DFT results

When Hf₈Pt₃B₆ (space group Cmmm, no. 65) is calculated with r²SCAN, the cell volume per atom is 14.2 A^3/atom.
We ran r2SCAN+U on NiZrCl₆ (space group Pnn2, no. 34) and found that its density ρ is 3.19 g/cc.